Calculated properties

According to rev-vdW-DF2, an ordered monolayer of the thiol C6H5F9S (R-SH → RS* + ½ H2, R = 1H,1H,2H,2H-perfluorohexyl) on clean Al(111) (2.42 molecules per nm², 1 per cell) (remark: not checked against measurements; a thicker slab binds a little more weakly) has a grafting energy per molecule from the vapour onto the ungrafted surface (favourable when negative) of -1.53 eV and a SAM formation energy per area vs the unfunctionalized surface and gas-phase precursor (favorable when negative) of -3.7 eV/nm².